Compound  Symmetry  Theory  Interband contribution to ε2 at 3 eV  Interband contribution to ε2 at 5 eV
Ca8Ag2Au  C2/m  r²SCAN  1.8  2.7